Crystal	Space group	Case	Method	Calculated band gap [eV]
Hf2Zr3O10	R-3m	+2% biaxial strain in the (0001) plane	PBEsol	3.4